Relaxed structures from a DFT study of N at the coincidence interface of Cu(111) with Al-terminated α-Al2O3(0001)

They can include metastable forms and reference structures, such as a clean host or a free molecule. Learned potentials proposed many of the starting structures, and made any amorphous part.

A periodic cell (Al32Cu94NO48), relaxed in r2SCAN with the first 29 atoms held:
175
Lattice="8.8491 2.1896 0 -6.3208 6.5688 0 0 0 25.072" pbc="T T T"
O 0.329 1.472 20.946
O -5.209 5.547 20.946
O 1.09 8.306 20.946
O -2.054 2.278 20.986
O 4.766 2.576 20.965
O 2.378 3.343 20.965
O -0.176 3.919 20.971
O -2.837 4.761 20.971
O 4.236 5.027 20.965
O 1.584 5.838 20.986
O -0.777 6.645 20.971
O -3.319 7.209 20.986
Al 1.89 1.812 21.514
Al 6.335 2.918 21.514
Al -1.263 5.108 21.515
Al 3.155 6.215 21.514
Cu -2.489 2.88 23.58
Cu 0.013 2.957 23.582
Cu -3.765 5.079 23.582
Cu 1.279 5.161 23.58
Cu -2.58 7.284 23.58
Cu -0.038 7.289 23.582
Cu 2.517 2.939 23.73
Cu 5.046 2.898 23.73
Cu 3.817 5.109 23.73
Cu 1.235 0.764 23.788
Cu 7.571 2.875 23.788
Cu 2.574 7.307 23.788
Cu -1.263 5.108 23.91
Cu -1.253 2.229 0.642
Cu -3.778 6.558 0.643
Cu 1.234 6.581 0.642
Cu -0.002 0.012 0.727
Cu 1.244 2.219 0.679
Cu 3.776 2.197 0.659
Cu 6.313 2.18 0.685
Cu -2.561 4.354 0.68
Cu 0.046 4.386 0.683
Cu 2.53 4.409 0.655
Cu 5.069 4.379 0.657
Cu -1.282 6.627 0.676
Cu 3.816 6.588 0.681
Cu -0.008 1.488 2.737
Cu 2.515 1.476 2.708
Cu 5.044 1.493 2.736
Cu -1.266 3.678 2.716
Cu 1.272 3.67 2.734
Cu 3.787 3.671 2.72
Cu 6.323 3.67 2.713
Cu 5.046 5.849 2.733
Cu -5.055 5.859 2.735
Cu -2.53 5.856 2.71
Cu -0.01 5.864 2.716
Cu 2.522 5.869 2.707
Cu 1.254 8.048 2.739
Cu 1.251 0.766 4.793
Cu -2.534 2.952 4.777
Cu -0.014 2.958 4.783
Cu 2.517 2.953 4.788
Cu 5.047 2.956 4.794
Cu 7.572 2.957 4.798
Cu -3.797 5.147 4.773
Cu -1.274 5.15 4.783
Cu 3.785 5.143 4.787
Cu 1.26 5.15 4.772
Cu -2.547 7.335 4.769
Cu -0.008 7.335 4.784
Cu 2.521 7.335 4.787
Cu 1.237 2.233 6.848
Cu 3.759 2.237 6.845
Cu -2.545 4.425 6.828
Cu -0.016 4.431 6.823
Cu 2.532 4.435 6.841
Cu -3.81 6.622 6.848
Cu -1.287 6.632 6.823
Cu 1.258 6.614 6.846
Cu 3.793 6.626 6.831
Cu -0.021 0.041 6.859
Cu -1.284 2.234 6.862
Cu 6.308 2.23 6.865
Cu 5.056 4.41 6.854
Cu 1.271 3.738 8.841
Cu -0.018 1.497 8.929
Cu 2.486 1.517 8.944
Cu 4.987 1.542 8.886
Cu -1.297 3.713 8.892
Cu 3.783 3.703 8.924
Cu -5.078 5.905 8.911
Cu -2.535 5.904 8.878
Cu -0.044 5.906 8.857
Cu 2.551 5.932 8.901
Cu 5.055 5.852 8.873
Cu 1.258 8.076 8.935
Cu 6.329 3.678 8.966
Cu 0.03 3.034 10.83
Cu -3.79 5.067 10.817
Cu -0.127 7.444 10.839
Cu 1.234 5.397 10.899
Cu 2.596 2.936 11.02
Cu 5.042 2.99 11.023
Cu -1.316 5.2 10.996
Cu 3.81 5.173 10.987
Cu 1.253 0.747 11.088
Cu -2.532 2.958 11.062
Cu 7.598 2.975 11.093
Cu -2.559 7.338 11.051
Cu 2.538 7.433 11.095
N 1.291 3.879 11.949
Cu -0.85 2.452 12.877
Cu -3.774 6.078 12.858
Cu 0.813 6.916 12.856
Al 0.008 0.003 13.674
Al 4.417 1.18 13.7
Al 5.61 5.424 13.694
Al 1.338 4.271 13.751
O -1.653 3.605 14.325
O 5.215 3.907 14.336
O -4.23 4.502 14.297
O 0.231 5.526 14.305
O -2.368 6.185 14.325
O -0.315 7.975 14.314
O -1.065 1.152 14.377
O 3.303 2.275 14.351
O 0.719 2.82 14.427
O 2.852 4.744 14.363
O -4.778 6.898 14.383
O 2.053 7.259 14.375
Al 1.895 1.825 15.33
Al 6.307 2.904 15.302
Al -1.25 5.103 15.251
Al 3.176 6.193 15.298
Al 3.789 3.647 15.523
Al -3.784 5.834 15.63
Al 0.637 6.915 15.623
Al -0.63 2.541 15.659
O 7.3 1.884 16.548
O 4.937 2.572 16.535
O -0.285 4.09 16.547
O -2.632 4.759 16.526
O 4.155 5.174 16.538
O -0.873 6.464 16.527
O 3.562 7.556 16.549
O 2.876 0.786 16.567
O 0.52 1.471 16.584
O 2.302 3.183 16.56
O 6.719 4.27 16.563
O 1.785 5.865 16.562
Al 4.426 1.095 17.449
Al 1.273 4.371 17.454
Al 5.687 5.467 17.451
Al 2.527 8.743 17.461
Al 1.899 1.821 17.911
Al 6.315 2.916 17.898
Al -1.261 5.105 17.888
Al 3.166 6.19 17.896
O -0.982 1.03 18.767
O 3.452 2.125 18.776
O 0.854 3.015 18.767
O -1.776 3.611 18.766
O 5.281 4.107 18.773
O -4.131 4.318 18.759
O 2.651 4.704 18.775
O 0.288 5.41 18.768
O -2.299 6.295 18.766
O -4.931 6.891 18.771
O 2.123 7.385 18.763
O -0.511 7.983 18.759
Al -0.635 2.552 19.791
Al 3.794 3.647 19.802
Al -3.788 5.838 19.791
Al 0.635 6.928 19.791
Al 4.433 1.098 20.031
Al 1.266 4.37 20.032
Al 5.682 5.475 20.03
Al -6.319 6.567 20.021

A slab (Al32Cu94NO48), relaxed in r2SCAN with the first 29 atoms held:
175
Lattice="8.8491 2.1896 0 -6.3208 6.5688 0 0 0 36.88" pbc="T T F"
O 0.33 1.472 13.375
O -2.054 2.278 13.415
O 4.767 2.576 13.393
O 2.378 3.343 13.393
O -0.175 3.919 13.4
O -2.837 4.761 13.4
O 4.237 5.027 13.393
O -5.208 5.547 13.375
O 1.584 5.838 13.415
O -0.777 6.645 13.4
O -3.318 7.209 13.415
O 1.09 8.306 13.375
Al 1.89 1.812 13.943
Al 6.336 2.918 13.943
Al -1.263 5.108 13.944
Al 3.155 6.215 13.943
Cu -2.489 2.88 16.008
Cu 0.013 2.957 16.011
Cu -3.764 5.079 16.011
Cu 1.28 5.161 16.008
Cu -2.579 7.284 16.008
Cu -0.038 7.289 16.011
Cu 1.235 0.764 16.216
Cu 2.517 2.939 16.158
Cu 5.047 2.898 16.158
Cu 7.571 2.875 16.216
Cu 3.818 5.109 16.158
Cu 2.575 7.307 16.216
Cu -1.263 5.108 16.338
Al -3.159 3.283 6.5
Al 1.266 4.379 6.5
Al -6.319 6.568 6.5
Al -1.895 7.663 6.5
O -1.109 1.205 6.766
O 3.316 2.299 6.766
O 0.777 2.815 6.766
O -1.56 3.643 6.767
O 5.201 3.909 6.766
O -4.268 4.489 6.766
O 2.864 4.737 6.766
O 0.155 5.583 6.767
O -2.383 6.099 6.767
O -4.721 6.927 6.766
O 2.041 7.194 6.766
O -0.297 8.021 6.766
Al 1.898 1.824 7.717
Al 6.322 2.919 7.717
Al -1.263 5.108 7.72
Al 3.162 6.203 7.717
Al -0.631 2.554 7.954
Al 3.794 3.649 7.954
Al -3.791 5.838 7.954
Al 0.633 6.933 7.954
O 2.886 0.793 8.974
O 0.511 1.485 8.972
O 7.309 1.888 8.971
O 4.935 2.58 8.975
O 2.298 3.195 8.975
O -0.276 4.077 8.976
O 6.721 4.29 8.974
O -2.649 4.77 8.976
O 4.149 5.171 8.974
O 1.775 5.863 8.974
O -0.863 6.478 8.976
O 3.561 7.573 8.972
Al -3.159 3.284 9.879
Al 1.265 4.378 9.878
Al -6.319 6.568 9.873
Al -1.894 7.663 9.879
Al 1.899 1.825 10.303
Al 6.32 2.919 10.303
Al -1.263 5.108 10.305
Al 3.162 6.201 10.303
O -0.982 1.035 11.194
O 3.445 2.126 11.203
O 0.86 3.013 11.195
O -1.775 3.619 11.204
O 5.287 4.108 11.203
O -4.139 4.317 11.195
O 2.65 4.712 11.203
O 0.284 5.409 11.204
O -2.297 6.297 11.204
O -4.931 6.902 11.194
O 2.124 7.388 11.194
O -0.51 7.995 11.195
Al -0.633 2.554 12.204
Al 3.794 3.649 12.213
Al -3.79 5.84 12.204
Al 0.634 6.931 12.204
Al -6.319 6.568 12.437
Al 4.433 1.099 12.451
Al 1.266 4.37 12.451
Al 5.682 5.476 12.451
Cu -1.249 2.21 18.145
Cu -3.774 6.537 18.143
Cu 1.236 6.561 18.145
Cu 1.249 2.202 18.184
Cu 3.778 2.177 18.16
Cu 6.315 2.16 18.183
Cu -2.557 4.336 18.183
Cu 0.048 4.366 18.184
Cu 2.532 4.391 18.161
Cu 5.072 4.362 18.161
Cu -1.279 6.607 18.186
Cu 3.817 6.568 18.183
Cu 2.53 8.753 18.233
Cu 2.519 1.437 20.214
Cu -0.001 1.454 20.245
Cu 5.049 1.456 20.245
Cu -1.26 3.642 20.223
Cu 1.275 3.636 20.244
Cu 3.792 3.635 20.22
Cu 6.332 3.632 20.215
Cu -5.05 5.821 20.244
Cu -2.526 5.816 20.223
Cu -0.009 5.826 20.224
Cu 2.525 5.837 20.215
Cu 5.051 5.814 20.244
Cu 1.257 8.01 20.244
Cu 1.258 0.71 22.307
Cu -2.524 2.897 22.283
Cu -0.005 2.908 22.299
Cu 2.527 2.898 22.291
Cu 5.055 2.906 22.291
Cu 7.585 2.901 22.307
Cu -3.791 5.09 22.298
Cu -1.268 5.091 22.307
Cu 1.26 5.102 22.283
Cu 3.784 5.093 22.29
Cu -2.541 7.276 22.282
Cu -0.008 7.278 22.298
Cu 2.523 7.285 22.307
Cu 3.785 2.164 24.344
Cu 2.518 4.361 24.345
Cu 5.052 4.361 24.343
Cu -1.265 2.168 24.371
Cu 1.253 2.17 24.357
Cu 6.314 2.166 24.356
Cu -2.535 4.345 24.357
Cu 0.003 4.366 24.358
Cu -3.805 6.542 24.372
Cu -1.284 6.553 24.358
Cu 1.254 6.556 24.372
Cu 3.787 6.551 24.357
Cu 2.521 8.738 24.398
Cu 2.518 1.427 26.408
Cu 5.039 1.436 26.414
Cu -1.253 3.627 26.413
Cu 1.264 3.624 26.416
Cu 3.783 3.62 26.393
Cu 6.315 3.621 26.407
Cu -2.543 5.789 26.412
Cu -0.025 5.825 26.413
Cu 2.516 5.813 26.408
Cu 5.046 5.8 26.415
Cu 0.003 1.439 26.459
Cu -5.065 5.795 26.457
Cu 1.241 8.006 26.459
Cu 2.494 2.849 28.448
Cu -2.493 2.907 28.444
Cu 5.093 2.882 28.445
Cu 1.215 5.106 28.445
Cu 3.765 5.117 28.447
Cu -2.543 7.217 28.444
Cu 1.265 0.673 28.499
Cu 0.009 2.909 28.508
Cu 7.592 2.908 28.5
Cu -3.792 5.05 28.507
Cu -1.274 5.076 28.48
Cu -0.037 7.27 28.508
Cu 2.494 7.27 28.498
Cu 3.849 2.103 30.374
Cu 2.442 4.317 30.374
Cu 5.063 4.425 30.373
N 3.784 3.616 31.362

A slab (Al32Cu95NO48), relaxed in r2SCAN with the first 29 atoms held:
176
Lattice="8.8491 2.1896 0 -6.3208 6.5688 0 0 0 36.88" pbc="T T F"
O 0.33 1.472 13.375
O -2.054 2.278 13.415
O 4.767 2.576 13.393
O 2.378 3.343 13.393
O -0.175 3.919 13.4
O -2.837 4.761 13.4
O 4.237 5.027 13.393
O -5.208 5.547 13.375
O 1.584 5.838 13.415
O -0.777 6.645 13.4
O -3.318 7.209 13.415
O 1.09 8.306 13.375
Al 1.89 1.812 13.943
Al 6.336 2.918 13.943
Al -1.263 5.108 13.944
Al 3.155 6.215 13.943
Cu -2.489 2.88 16.008
Cu 0.013 2.957 16.011
Cu -3.764 5.079 16.011
Cu 1.28 5.161 16.008
Cu -2.579 7.284 16.008
Cu -0.038 7.289 16.011
Cu 1.235 0.764 16.216
Cu 2.517 2.939 16.158
Cu 5.047 2.898 16.158
Cu 7.571 2.875 16.216
Cu 3.818 5.109 16.158
Cu 2.575 7.307 16.216
Cu -1.263 5.108 16.338
Al -3.159 3.283 6.499
Al 1.266 4.379 6.499
Al -6.319 6.568 6.499
Al -1.895 7.663 6.499
O -1.109 1.205 6.765
O 3.316 2.299 6.765
O 0.777 2.815 6.766
O -1.56 3.643 6.766
O 5.201 3.909 6.765
O -4.268 4.488 6.766
O 2.864 4.737 6.765
O 0.155 5.583 6.766
O -2.383 6.099 6.766
O -4.721 6.927 6.765
O 2.041 7.194 6.765
O -0.297 8.021 6.766
Al 1.898 1.824 7.717
Al 6.322 2.919 7.717
Al -1.263 5.108 7.719
Al 3.162 6.203 7.717
Al -0.631 2.554 7.953
Al 3.794 3.649 7.953
Al -3.791 5.838 7.953
Al 0.633 6.933 7.953
O 2.886 0.793 8.973
O 0.511 1.485 8.971
O 7.309 1.888 8.971
O 4.935 2.58 8.974
O 2.298 3.195 8.974
O -0.277 4.077 8.975
O 6.721 4.29 8.973
O -2.649 4.77 8.975
O 4.149 5.171 8.974
O 1.775 5.863 8.973
O -0.863 6.478 8.975
O 3.561 7.573 8.971
Al -3.159 3.284 9.878
Al 1.265 4.378 9.878
Al -6.319 6.568 9.872
Al -1.894 7.663 9.878
Al 1.899 1.825 10.302
Al 6.321 2.919 10.302
Al -1.263 5.108 10.305
Al 3.163 6.201 10.302
O -0.982 1.035 11.193
O 3.445 2.126 11.203
O 0.86 3.013 11.195
O -1.775 3.619 11.204
O 5.287 4.108 11.203
O -4.139 4.317 11.195
O 2.65 4.712 11.203
O 0.284 5.409 11.204
O -2.297 6.297 11.204
O -4.931 6.902 11.193
O 2.124 7.388 11.193
O -0.51 7.995 11.195
Al -0.633 2.554 12.204
Al 3.794 3.649 12.213
Al -3.79 5.84 12.204
Al 0.634 6.931 12.204
Al -6.319 6.568 12.437
Al 4.433 1.1 12.451
Al 1.267 4.37 12.451
Al 5.682 5.476 12.451
Cu -1.248 2.212 18.143
Cu -3.774 6.537 18.141
Cu 1.237 6.561 18.143
Cu 1.248 2.202 18.183
Cu 3.778 2.179 18.156
Cu 6.317 2.162 18.184
Cu -2.554 4.336 18.187
Cu 0.048 4.368 18.185
Cu 2.532 4.391 18.159
Cu 5.071 4.362 18.16
Cu -1.279 6.608 18.186
Cu 3.818 6.569 18.185
Cu 2.531 8.754 18.233
Cu 2.522 1.439 20.209
Cu -0.001 1.456 20.247
Cu 5.049 1.461 20.236
Cu -1.258 3.641 20.229
Cu 1.276 3.637 20.243
Cu 3.792 3.635 20.22
Cu 6.332 3.637 20.215
Cu -5.047 5.823 20.245
Cu -2.526 5.82 20.223
Cu -0.007 5.829 20.226
Cu 2.524 5.833 20.214
Cu 5.052 5.814 20.244
Cu 1.26 8.011 20.241
Cu 1.265 0.715 22.301
Cu -2.523 2.902 22.295
Cu -0.003 2.907 22.306
Cu 2.525 2.898 22.291
Cu 5.056 2.913 22.294
Cu 7.584 2.906 22.301
Cu -3.786 5.09 22.298
Cu -1.267 5.093 22.302
Cu 1.259 5.096 22.289
Cu 3.785 5.09 22.291
Cu -2.533 7.286 22.277
Cu -0.009 7.289 22.29
Cu 2.526 7.281 22.296
Cu 3.789 2.175 24.348
Cu 2.518 4.357 24.349
Cu 3.796 6.545 24.345
Cu -1.273 6.556 24.349
Cu 1.248 6.552 24.344
Cu -1.266 2.162 24.384
Cu 1.254 2.166 24.372
Cu 6.314 2.181 24.356
Cu -2.53 4.35 24.375
Cu -0.011 4.356 24.369
Cu 5.058 4.366 24.364
Cu -3.784 6.553 24.353
Cu 2.528 8.735 24.361
Cu 5.061 1.433 26.415
Cu 2.541 1.454 26.413
Cu -1.281 3.594 26.443
Cu 1.257 3.616 26.415
Cu 3.781 3.641 26.412
Cu -5.026 5.824 26.393
Cu -2.526 5.802 26.407
Cu -0.023 5.814 26.415
Cu 2.511 5.838 26.379
Cu 5.048 5.804 26.442
Cu 1.238 8.011 26.397
Cu -0.007 1.405 26.467
Cu 6.318 3.618 26.467
Cu 5 2.889 28.444
Cu 1.215 5.018 28.432
Cu -2.512 7.207 28.429
Cu 2.59 7.426 28.368
Cu 1.359 0.769 28.5
Cu -0.025 2.884 28.472
Cu 2.5 2.939 28.516
Cu -1.299 5.027 28.456
Cu -3.781 5.07 28.49
Cu 3.698 5.185 28.46
Cu -0.008 7.176 28.537
Cu -2.575 2.859 28.571
Cu 7.631 2.91 28.616
N 1.311 7.812 29.838
Cu 2.257 6.177 30.294
Cu 3.717 1.995 30.367
Cu 4.576 4.232 30.402
Cu 6.124 2.213 30.465

A slab (Al32Cu95NO48), relaxed in r2SCAN with the first 29 atoms held:
176
Lattice="8.8491 2.1896 0 -6.3208 6.5688 0 0 0 36.88" pbc="T T F"
O 0.33 1.472 13.375
O -2.054 2.278 13.415
O 4.767 2.576 13.393
O 2.378 3.343 13.393
O -0.175 3.919 13.4
O -2.837 4.761 13.4
O 4.237 5.027 13.393
O -5.208 5.547 13.375
O 1.584 5.838 13.415
O -0.777 6.645 13.4
O -3.318 7.209 13.415
O 1.09 8.306 13.375
Al 1.89 1.812 13.943
Al 6.336 2.918 13.943
Al -1.263 5.108 13.944
Al 3.155 6.215 13.943
Cu -2.489 2.88 16.008
Cu 0.013 2.957 16.011
Cu -3.764 5.079 16.011
Cu 1.28 5.161 16.008
Cu -2.579 7.284 16.008
Cu -0.038 7.289 16.011
Cu 1.235 0.764 16.216
Cu 2.517 2.939 16.158
Cu 5.047 2.898 16.158
Cu 7.571 2.875 16.216
Cu 3.818 5.109 16.158
Cu 2.575 7.307 16.216
Cu -1.263 5.108 16.338
Al -3.159 3.283 6.5
Al 1.266 4.379 6.5
Al -6.319 6.568 6.5
Al -1.895 7.663 6.5
O -1.109 1.205 6.766
O 3.316 2.299 6.766
O 0.777 2.815 6.766
O -1.56 3.643 6.767
O 5.201 3.909 6.766
O -4.268 4.488 6.766
O 2.864 4.737 6.766
O 0.155 5.583 6.767
O -2.383 6.099 6.767
O -4.721 6.927 6.766
O 2.041 7.194 6.766
O -0.297 8.021 6.766
Al 1.898 1.824 7.718
Al 6.322 2.919 7.718
Al -1.263 5.108 7.72
Al 3.162 6.203 7.718
Al -0.631 2.554 7.954
Al 3.794 3.649 7.954
Al -3.791 5.838 7.954
Al 0.633 6.933 7.954
O 2.886 0.793 8.974
O 0.511 1.485 8.972
O 7.309 1.888 8.972
O 4.935 2.58 8.975
O 2.298 3.195 8.975
O -0.276 4.077 8.976
O 6.721 4.29 8.974
O -2.649 4.77 8.976
O 4.149 5.171 8.975
O 1.775 5.863 8.974
O -0.863 6.478 8.976
O 3.561 7.573 8.972
Al -3.159 3.284 9.879
Al 1.265 4.378 9.879
Al -6.319 6.568 9.873
Al -1.894 7.663 9.879
Al 1.899 1.825 10.303
Al 6.32 2.919 10.303
Al -1.263 5.108 10.305
Al 3.162 6.201 10.303
O -0.982 1.035 11.194
O 3.445 2.126 11.203
O 0.86 3.013 11.196
O -1.775 3.619 11.204
O 5.287 4.108 11.203
O -4.139 4.317 11.196
O 2.65 4.712 11.203
O 0.284 5.409 11.204
O -2.297 6.297 11.204
O -4.931 6.902 11.194
O 2.124 7.388 11.194
O -0.51 7.995 11.196
Al -0.633 2.554 12.204
Al 3.794 3.648 12.213
Al -3.79 5.84 12.204
Al 0.634 6.931 12.204
Al -6.319 6.568 12.437
Al 4.433 1.099 12.451
Al 1.267 4.37 12.451
Al 5.683 5.476 12.451
Cu -1.25 2.209 18.142
Cu -3.776 6.536 18.14
Cu 1.239 6.56 18.144
Cu 1.248 2.202 18.183
Cu 3.778 2.174 18.158
Cu 6.317 2.158 18.184
Cu -2.557 4.333 18.183
Cu 0.048 4.367 18.187
Cu 2.533 4.388 18.161
Cu 5.071 4.36 18.16
Cu -1.279 6.605 18.187
Cu 3.816 6.567 18.184
Cu 2.528 8.752 18.237
Cu 2.519 1.435 20.209
Cu -0.004 1.456 20.245
Cu 5.051 1.453 20.244
Cu -1.261 3.639 20.224
Cu 1.277 3.635 20.245
Cu 3.794 3.629 20.221
Cu 6.333 3.632 20.213
Cu -5.049 5.816 20.243
Cu -2.529 5.815 20.218
Cu -0.006 5.827 20.229
Cu 2.524 5.831 20.22
Cu 5.049 5.808 20.24
Cu 1.255 8.007 20.251
Cu 1.255 0.709 22.292
Cu -2.527 2.894 22.289
Cu -0.006 2.912 22.298
Cu 2.529 2.896 22.291
Cu 5.066 2.902 22.292
Cu 7.584 2.902 22.309
Cu -3.795 5.077 22.292
Cu -1.269 5.092 22.297
Cu 1.259 5.098 22.296
Cu 3.787 5.078 22.292
Cu -2.537 7.272 22.274
Cu -0.006 7.278 22.316
Cu 2.523 7.277 22.306
Cu 1.249 2.167 24.337
Cu 3.8 2.161 24.326
Cu -3.804 6.53 24.329
Cu 3.785 6.521 24.349
Cu -1.266 2.168 24.374
Cu 6.33 2.163 24.384
Cu -2.535 4.341 24.357
Cu 5.062 4.342 24.364
Cu -0.013 4.367 24.369
Cu 2.516 4.356 24.356
Cu -1.285 6.546 24.362
Cu 1.26 6.551 24.397
Cu 2.516 8.729 24.382
Cu 2.538 1.419 26.337
Cu -0.005 1.435 26.435
Cu 5.064 1.439 26.408
Cu -1.281 3.61 26.447
Cu 1.246 3.626 26.396
Cu 3.779 3.614 26.395
Cu -5.066 5.753 26.38
Cu -2.556 5.788 26.404
Cu -0.026 5.825 26.425
Cu 5.041 5.773 26.415
Cu 6.342 3.605 26.47
Cu 2.51 5.827 26.458
Cu 1.278 8.007 26.527
Cu 1.38 0.583 28.31
Cu 2.48 2.821 28.371
Cu -2.496 7.209 28.421
Cu -2.569 2.878 28.524
Cu 5.07 2.851 28.466
Cu -0.016 2.969 28.509
Cu -3.773 4.995 28.467
Cu -1.288 5.071 28.477
Cu 1.213 5.136 28.461
Cu 3.701 5.11 28.477
Cu -0.038 7.264 28.51
Cu 7.565 2.961 28.686
Cu 2.506 7.301 28.795
N 0.18 0.223 29.726
Cu 1.148 1.764 30.334
Cu 3.647 2.097 30.344
Cu 2.264 4.06 30.352
Cu 4.801 4.263 30.367

A slab (Al32Cu94NO48), relaxed in r2SCAN with the first 29 atoms held:
175
Lattice="8.8491 2.1896 0 -6.3208 6.5688 0 0 0 36.88" pbc="T T F"
O 0.33 1.472 13.375
O -2.054 2.278 13.415
O 4.767 2.576 13.393
O 2.378 3.343 13.393
O -0.175 3.919 13.4
O -2.837 4.761 13.4
O 4.237 5.027 13.393
O -5.208 5.547 13.375
O 1.584 5.838 13.415
O -0.777 6.645 13.4
O -3.318 7.209 13.415
O 1.09 8.306 13.375
Al 1.89 1.812 13.943
Al 6.336 2.918 13.943
Al -1.263 5.108 13.944
Al 3.155 6.215 13.943
Cu -2.489 2.88 16.008
Cu 0.013 2.957 16.011
Cu -3.764 5.079 16.011
Cu 1.28 5.161 16.008
Cu -2.579 7.284 16.008
Cu -0.038 7.289 16.011
Cu 1.235 0.764 16.216
Cu 2.517 2.939 16.158
Cu 5.047 2.898 16.158
Cu 7.571 2.875 16.216
Cu 3.818 5.109 16.158
Cu 2.575 7.307 16.216
Cu -1.263 5.108 16.338
Al -3.159 3.283 6.5
Al 1.266 4.379 6.5
Al -6.319 6.568 6.5
Al -1.895 7.663 6.5
O -1.109 1.205 6.766
O 3.316 2.299 6.766
O 0.777 2.816 6.766
O -1.56 3.643 6.768
O 5.201 3.909 6.766
O -4.268 4.489 6.766
O 2.864 4.737 6.766
O 0.155 5.583 6.767
O -2.383 6.099 6.768
O -4.72 6.927 6.766
O 2.041 7.194 6.766
O -0.297 8.021 6.766
Al 1.898 1.824 7.718
Al 6.322 2.919 7.718
Al -1.263 5.108 7.72
Al 3.162 6.203 7.718
Al -0.631 2.554 7.954
Al 3.794 3.649 7.954
Al -3.791 5.838 7.954
Al 0.633 6.933 7.954
O 2.886 0.793 8.974
O 0.511 1.485 8.972
O 7.309 1.888 8.972
O 4.935 2.58 8.975
O 2.298 3.195 8.975
O -0.276 4.077 8.976
O 6.721 4.29 8.974
O -2.649 4.77 8.976
O 4.149 5.171 8.975
O 1.775 5.863 8.974
O -0.863 6.478 8.976
O 3.562 7.573 8.972
Al -3.159 3.284 9.879
Al 1.265 4.378 9.879
Al -6.319 6.568 9.873
Al -1.894 7.663 9.879
Al 1.899 1.825 10.303
Al 6.321 2.919 10.303
Al -1.263 5.108 10.305
Al 3.163 6.201 10.303
O -0.982 1.035 11.194
O 3.445 2.126 11.203
O 0.86 3.013 11.196
O -1.775 3.619 11.205
O 5.287 4.108 11.203
O -4.139 4.317 11.196
O 2.65 4.712 11.203
O 0.284 5.409 11.204
O -2.297 6.297 11.204
O -4.931 6.902 11.194
O 2.124 7.388 11.194
O -0.51 7.995 11.196
Al -0.633 2.554 12.204
Al 3.794 3.649 12.213
Al -3.79 5.84 12.204
Al 0.634 6.931 12.204
Al -6.319 6.568 12.437
Al 4.432 1.099 12.451
Al 1.267 4.37 12.451
Al 5.682 5.476 12.451
Cu -1.248 2.211 18.145
Cu -3.775 6.536 18.143
Cu 1.235 6.561 18.145
Cu 1.248 2.201 18.183
Cu 3.776 2.178 18.155
Cu 6.315 2.161 18.184
Cu -2.555 4.336 18.187
Cu 0.048 4.368 18.184
Cu 2.532 4.392 18.156
Cu 5.072 4.364 18.157
Cu -1.283 6.606 18.188
Cu 3.817 6.57 18.187
Cu 2.529 8.753 18.235
Cu 2.522 1.434 20.21
Cu 0.001 1.456 20.248
Cu 5.045 1.459 20.238
Cu -1.257 3.643 20.227
Cu 1.275 3.638 20.236
Cu 3.791 3.639 20.212
Cu 6.331 3.64 20.215
Cu -5.051 5.821 20.25
Cu -2.529 5.814 20.231
Cu -0.015 5.828 20.229
Cu 2.519 5.835 20.212
Cu 5.051 5.815 20.247
Cu 1.253 8.011 20.247
Cu 1.268 0.709 22.309
Cu -2.517 2.916 22.296
Cu 0.002 2.912 22.3
Cu 2.527 2.896 22.27
Cu 5.056 2.914 22.276
Cu 7.585 2.911 22.299
Cu -3.789 5.087 22.314
Cu -1.273 5.087 22.328
Cu 1.251 5.098 22.28
Cu 3.78 5.095 22.28
Cu -2.537 7.268 22.287
Cu -0.023 7.279 22.3
Cu 2.519 7.281 22.303
Cu 3.792 2.157 24.306
Cu 6.314 2.173 24.329
Cu 2.508 4.353 24.319
Cu 5.064 4.378 24.321
Cu -1.244 2.189 24.376
Cu 1.26 2.174 24.351
Cu -2.538 4.37 24.442
Cu -0.003 4.361 24.385
Cu -3.795 6.534 24.395
Cu -1.295 6.526 24.4
Cu 1.23 6.546 24.35
Cu 3.786 6.537 24.356
Cu 2.516 8.74 24.365
Cu 3.791 3.601 26.306
Cu 5.054 1.425 26.367
Cu 2.53 1.471 26.369
Cu 1.263 3.631 26.437
Cu 6.366 3.643 26.356
Cu -5.105 5.767 26.404
Cu 2.487 5.799 26.365
Cu 1.234 7.998 26.409
Cu 0.052 1.414 26.464
Cu -1.272 3.647 26.484
Cu -0.037 5.804 26.469
Cu 5.047 5.799 26.465
Cu -2.621 5.875 26.611
Cu 5.143 2.919 28.263
Cu 3.711 4.927 28.32
Cu 2.48 7.232 28.449
Cu 1.548 0.533 28.471
Cu -2.474 2.803 28.526
Cu 2.488 2.833 28.458
Cu 0.018 2.859 28.482
Cu 7.717 2.859 28.49
Cu 1.193 5.046 28.538
Cu 0.035 7.255 28.489
Cu -1.347 5.09 28.604
N -2.976 6.182 28.634
Cu -4.009 4.691 28.955
Cu 4.054 1.128 29.42
Cu 6.116 2.282 30.283
Cu 4.003 3.526 30.268
Cu 2.856 5.731 30.297
